DD-RSH-CAM predicts that a gadolinium-on-aluminum substitution (GdAl) in alpha-aluminum(III) oxide has a Gd–O nearest-neighbour bond length for charge -2 of 2.13 Å and a distance of the Gd atom from the lattice site, charge -2 of 0.27 Å.